{"formula": "IrAl intermetallic", "sg": "Pm3̄m, no. 221", "case": "free-standing [100] NW (diameter 1.47 nm), 38 atoms per repeat, as Al19Ir19, 300 K, current along the wire, by projection on atomic spheres", "xc": "r2SCAN", "relative contribution of under-coordinated atoms to the ballistic conductance [%]": 68.0}
{"formula": "scandium trialuminide (Al₃Sc)", "sg": "Pm3̄m, no. 221", "case": "unsupported (111) film with a thickness of 4.95 nm, made, 21 atomic layers, 300 K, current along [10-1], by projection on atomic spheres", "xc": "r2SCAN", "relative contribution of atomic layer 7 from the top (aluminum and scandium) to the ballistic conductance [%]": 4.9, "relative contribution of atomic layer 8 from the top (aluminum and scandium) to the ballistic conductance [%]": 5.1, "relative contribution of atomic layer 9 from the top (aluminum and scandium) to the ballistic conductance [%]": 5.1, "relative contribution of atomic layer 10 from the top (aluminum and scandium) to the ballistic conductance [%]": 5.1, "relative contribution of atomic layer 11 from the top (aluminum and scandium) to the ballistic conductance [%]": 5.1}
{"formula": "tungsten silicide (WSi₂)", "sg": "I4/mmm, no. 139", "case": "unsupported (110) film with a thickness of 1.82 nm, made, 8 atomic layers, 300 K, current along [1-1-1], by projection on atomic spheres", "xc": "r2SCAN", "relative contribution of atomic layer 1 from the top (tungsten and silicon) to the ballistic conductance [%]": 28.1, "relative contribution of atomic layer 2 from the top (tungsten and silicon) to the ballistic conductance [%]": 8.8, "relative contribution of atomic layer 3 from the top (tungsten and silicon) to the ballistic conductance [%]": 7.0, "relative contribution of atomic layer 4 from the top (tungsten and silicon) to the ballistic conductance [%]": 6.1}
{"formula": "columbium (Nb)", "sg": "Im3̄m, no. 229", "case": "unsupported (110) film with a thickness of 1.17 nm, made, 5 atomic layers, 300 K, current along [1-1-1], by projection on atomic spheres", "xc": "r2SCAN", "ballistic conductance projected onto layer 1 from the top, normalized to the total [%]": 22.1, "ballistic conductance projected onto layer 2 from the top, normalized to the total [%]": 17.2, "ballistic conductance projected onto layer 3 from the top, normalized to the total [%]": 21.4, "ballistic conductance projected onto layer 4 from the top, normalized to the total [%]": 17.3, "ballistic conductance projected onto layer 5 from the top, normalized to the total [%]": 22.1}
{"formula": "copper dialuminide (CuAl₂)", "sg": "I4/mcm, no. 140", "case": "unsupported (110) film with a thickness of 0.57 nm, made, 5 atomic layers, both faces Al-terminated and cut 1.35 Å above the next Al layer, with 4.9 H atoms/nm² adsorbed in an ordered layer on the top face, 300 K, current along [001], by projection on atomic spheres", "xc": "r2SCAN", "ballistic conductance projected onto the H adsorbate, normalized to the total [%]": 1.2, "relative contribution of atomic layer 1 from the top (aluminum) to the ballistic conductance [%]": 17.7, "relative contribution of atomic layer 2 from the top (aluminum) to the ballistic conductance [%]": 6.7, "relative contribution of atomic layer 3 from the top (copper) to the ballistic conductance [%]": 45.9, "relative contribution of atomic layer 4 from the top (aluminum) to the ballistic conductance [%]": 7.7, "relative contribution of atomic layer 5 from the top (aluminum) to the ballistic conductance [%]": 20.7}
{"formula": "RuAl", "sg": "Pm-3m", "case": "free-standing 1.04 nm thick (100) film, 7 atomic layers, both faces Al-terminated, with 5.6 O atoms/nm² adsorbed in an ordered layer on the top face, 300 K, current along [010], by projection on atomic spheres", "xc": "r2SCAN", "relative contribution of atomic layer 6 from the top (ruthenium) to the ballistic conductance [%]": 15.7, "relative contribution of atomic layer 7 from the top (aluminum) to the ballistic conductance [%]": 1.0}
{"formula": "platinum (Pt)", "sg": "Fm3̄m, no. 225", "case": "unsupported (110) film with a thickness of 1.11 nm, made, 8 atomic layers, 300 K, current along [1-10], by projection on atomic spheres", "xc": "PBEsol", "ballistic conductance projected onto layer 1 from the top, normalized to the total [%]": 14.4, "ballistic conductance projected onto layer 2 from the top, normalized to the total [%]": 12.7, "ballistic conductance projected onto layer 3 from the top, normalized to the total [%]": 11.8, "ballistic conductance projected onto layer 4 from the top, normalized to the total [%]": 11.1}
{"formula": "iridium (Ir)", "sg": "Fm3̄m, no. 225", "case": "unsupported (110) film with a thickness of 0.68 nm, made, 5 atomic layers, 300 K, current along [1-10], by projection on atomic spheres", "xc": "r2SCAN", "remark": "magnetic here, unlike the bulk, perhaps spuriously; functionals differ widely on its moments", "ballistic conductance projected onto layer 1 from the top, normalized to the total [%]": 22.5, "ballistic conductance projected onto layer 2 from the top, normalized to the total [%]": 19.4, "ballistic conductance projected onto layer 3 from the top, normalized to the total [%]": 16.3}
{"formula": "cobalt disilicide (CoSi₂)", "sg": "Fm3̄m, no. 225", "case": "unsupported (111) film with a thickness of 1.84 nm, made, 18 atomic layers, both faces Si-terminated and cut 0.77 Å above the next Co layer, with 8.2 N atoms/nm² adsorbed in an ordered layer on the top face, 300 K, current along [10-1], by projection on atomic spheres", "xc": "r2SCAN", "remark": "the adsorbed layer is unstable against desorbing as molecules", "ballistic conductance projected onto the N adsorbate, normalized to the total [%]": 1.8, "relative contribution of atomic layer 1 from the top (silicon) to the ballistic conductance [%]": 1.2, "relative contribution of atomic layer 2 from the top (cobalt) to the ballistic conductance [%]": 8.6, "relative contribution of atomic layer 3 from the top (silicon) to the ballistic conductance [%]": 1.1, "relative contribution of atomic layer 4 from the top (silicon) to the ballistic conductance [%]": 1.4, "relative contribution of atomic layer 5 from the top (cobalt) to the ballistic conductance [%]": 10.6}
{"formula": "Au", "sg": "Fm-3m", "case": "free-standing 1.24 nm thick (100) film, 6 atomic layers, 300 K, current along [011], by projection on atomic spheres", "xc": "r2SCAN", "ballistic conductance projected onto layer 1 from the top, normalized to the total [%]": 16.4, "ballistic conductance projected onto layer 2 from the top, normalized to the total [%]": 16.2, "ballistic conductance projected onto layer 3 from the top, normalized to the total [%]": 17.4}
{"formula": "rhodium monosilicide (RhSi)", "sg": "Pnma, no. 62", "case": "free-standing [010] NW (diameter 1.06 nm), 20 atoms per repeat, as Rh10Si10, 300 K, current along the wire, by projection on atomic spheres", "xc": "r2SCAN", "remark": "partly reconstructed from the ideal cut; another spin state competes", "relative contribution of under-coordinated atoms to the ballistic conductance [%]": 77.0}
{"formula": "NbAs", "sg": "I41md", "case": "free-standing 1.18 nm thick (001) film, 8 atomic layers, unlike faces with the top one Nb-terminated, 300 K, current along the less conductive in-plane <100> axis, by projection on atomic spheres", "xc": "r2SCAN", "remark": "magnetic here, unlike the bulk, perhaps spuriously", "relative contribution of atomic layer 7 from the top (niobium) to the ballistic conductance [%]": 15.6, "relative contribution of atomic layer 8 from the top (arsenic) to the ballistic conductance [%]": 13.7}
{"formula": "CoSi", "sg": "P213", "case": "free-standing 1.31 nm thick (100) film, 24 atomic layers, both faces Co/Si-terminated and cut 0.87 Å above the next Co/Si layer, 300 K, current along the more conductive in-plane <100> axis, by projection on atomic spheres", "xc": "r2SCAN", "remark": "magnetic here, unlike the bulk, perhaps spuriously; functionals differ widely on its moments", "relative contribution of atomic layer 19 from the top (silicon) to the ballistic conductance [%]": 0.4, "relative contribution of atomic layer 20 from the top (cobalt) to the ballistic conductance [%]": 7.6, "relative contribution of atomic layer 21 from the top (cobalt) to the ballistic conductance [%]": 11.0, "relative contribution of atomic layer 22 from the top (silicon) to the ballistic conductance [%]": 1.3, "relative contribution of atomic layer 23 from the top (silicon) to the ballistic conductance [%]": 1.2, "relative contribution of atomic layer 24 from the top (cobalt) to the ballistic conductance [%]": 6.7}
{"formula": "NiAl", "sg": "Pm-3m", "case": "free-standing 1.07 nm thick (111) film, 13 atomic layers, both faces Al-terminated, with 7.1 H atoms/nm² adsorbed in an ordered layer on the top face, 300 K, current along [10-1], by projection on atomic spheres", "xc": "r2SCAN", "ballistic conductance projected onto the H adsorbate, normalized to the total [%]": 0.5, "relative contribution of atomic layer 1 from the top (aluminum) to the ballistic conductance [%]": 2.5, "relative contribution of atomic layer 2 from the top (nickel) to the ballistic conductance [%]": 13.6, "relative contribution of atomic layer 3 from the top (aluminum) to the ballistic conductance [%]": 1.8, "relative contribution of atomic layer 4 from the top (nickel) to the ballistic conductance [%]": 15.7, "relative contribution of atomic layer 5 from the top (aluminum) to the ballistic conductance [%]": 1.2}
{"formula": "nickel disilicide (NiSi₂)", "sg": "Fm3̄m, no. 225", "case": "unsupported (111) film with a thickness of 0.62 nm, made, 6 atomic layers, both faces Si-terminated and cut 0.78 Å above the next Ni layer, with 8 O atoms/nm² adsorbed in an ordered layer on the top face, 300 K, current along [10-1], by projection on atomic spheres", "xc": "r2SCAN", "relative contribution of atomic layer 6 from the top (silicon) to the ballistic conductance [%]": 16.9}
{"formula": "nickel monosilicide (NiSi)", "sg": "Pnma, no. 62", "case": "unsupported (001) film with a thickness of 0.84 nm, made, 12 atomic layers, both faces Si-terminated and cut 0.59 Å above the next Ni layer, with 5.9 O atoms/nm² adsorbed in an ordered layer on the top face, 300 K, current along [010], by projection on atomic spheres", "xc": "r2SCAN", "relative contribution of atomic layer 6 from the top (nickel) to the ballistic conductance [%]": 13.7, "relative contribution of atomic layer 7 from the top (nickel) to the ballistic conductance [%]": 12.7, "relative contribution of atomic layer 8 from the top (silicon) to the ballistic conductance [%]": 3.6, "relative contribution of atomic layer 9 from the top (silicon) to the ballistic conductance [%]": 3.2, "relative contribution of atomic layer 10 from the top (nickel) to the ballistic conductance [%]": 14.0, "relative contribution of atomic layer 11 from the top (nickel) to the ballistic conductance [%]": 16.7}
{"formula": "metallic silver (Ag)", "sg": "Fm3̄m, no. 225", "case": "unsupported (110) film with a thickness of 0.73 nm, made, 5 atomic layers, 300 K, current along [1-10], by projection on atomic spheres", "xc": "r2SCAN", "ballistic conductance projected onto layer 1 from the top, normalized to the total [%]": 19.9, "ballistic conductance projected onto layer 2 from the top, normalized to the total [%]": 19.9, "ballistic conductance projected onto layer 3 from the top, normalized to the total [%]": 20.5}
{"formula": "molybdenum (Mo)", "sg": "Im3̄m, no. 229", "case": "free-standing [111] NW (diameter 1.64 nm), 37 atoms per repeat, 300 K, current along the wire, by projection on atomic spheres", "xc": "r2SCAN", "remark": "the k-mesh may miscount a channel", "relative contribution of under-coordinated atoms to the ballistic conductance [%]": 65.0}
{"formula": "molybdenum monophosphide (MoP)", "sg": "P6̄m2, no. 187", "case": "free-standing [101̄0] NW (diameter 0.63 nm), 12 atoms per repeat, as Mo6P6, 300 K, current along the wire, by projection on atomic spheres", "xc": "r2SCAN", "remark": "partly reconstructed from the ideal cut", "relative contribution of under-coordinated atoms to the ballistic conductance [%]": 99.0}
{"formula": "elemental tantalum (Ta)", "sg": "Im3̄m, no. 229", "case": "free-standing [111] NW (diameter 0.98 nm), 12 atoms per repeat, 300 K, current along the wire, by projection on atomic spheres", "xc": "r2SCAN", "remark": "magnetic here, unlike the bulk, perhaps spuriously; functionals differ widely on its moments", "relative contribution of under-coordinated atoms to the ballistic conductance [%]": 85.0}
{"formula": "tantalum monoarsenide (TaAs)", "sg": "I4₁md, no. 109", "case": "unsupported (100) film with a thickness of 0.69 nm, made, 4 atomic layers, 300 K, current along [010], by projection on atomic spheres", "xc": "r2SCAN", "remark": "very sensitive to the Fermi level", "relative contribution of atomic layer 1 from the top (tantalum and arsenic) to the ballistic conductance [%]": 30.1, "relative contribution of atomic layer 2 from the top (tantalum and arsenic) to the ballistic conductance [%]": 19.9}
{"formula": "elemental ruthenium (Ru)", "sg": "P6₃/mmc, no. 194", "case": "unsupported (0001) film with a thickness of 2.99 nm, made, 14 atomic layers, with 7.9 O atoms/nm² adsorbed in an ordered layer on the top face, 300 K, current along [11-20], by projection on atomic spheres", "xc": "r2SCAN", "remark": "a slightly lower magnetic state may exist", "ballistic conductance projected onto layer 12 from the top, normalized to the total [%]": 6.8, "ballistic conductance projected onto layer 13 from the top, normalized to the total [%]": 6.5, "ballistic conductance projected onto layer 14 from the top, normalized to the total [%]": 9.3}
{"formula": "wolfram (W)", "sg": "Im3̄m, no. 229", "case": "unsupported (111) film with a thickness of 1.19 nm, made, 13 atomic layers, 300 K, current along [10-1], by projection on atomic spheres", "xc": "r2SCAN", "ballistic conductance projected onto layer 1 from the top, normalized to the total [%]": 11.5, "ballistic conductance projected onto layer 2 from the top, normalized to the total [%]": 6.4, "ballistic conductance projected onto layer 3 from the top, normalized to the total [%]": 10.5, "ballistic conductance projected onto layer 4 from the top, normalized to the total [%]": 7.2, "ballistic conductance projected onto layer 5 from the top, normalized to the total [%]": 4.1, "ballistic conductance projected onto layer 6 from the top, normalized to the total [%]": 8.4}
{"formula": "copper (Cu)", "sg": "Fm3̄m, no. 225", "case": "unsupported (100) film with a thickness of 0.89 nm, made, 5 atomic layers, 300 K, current along [011], by projection on atomic spheres", "xc": "r2SCAN", "ballistic conductance projected onto layer 1 from the top, normalized to the total [%]": 19.4, "ballistic conductance projected onto layer 2 from the top, normalized to the total [%]": 20.5, "ballistic conductance projected onto layer 3 from the top, normalized to the total [%]": 20.3}